Computed values

1. Na₂LiScCl₆ in R3, neutral Li-on-Sc antisite defect, 40 atoms/cell: hybrid DFT (HSE06) (remark: doubtful) theoretical widest gap near the Fermi level 2.464 eV
2. VNiGe in P21/m, (010) surface, 4.0 Å film: DFT-PBEsol work function 4.7 eV
3. SrCaSi in F-43m, (110) surface, 10.4 Å film: HSE12s electron affinity 2.6 eV
4. B20 PtAl in P213: OFR2 density of states within about 0.4 eV of the Fermi level 0.199 states/eV per atom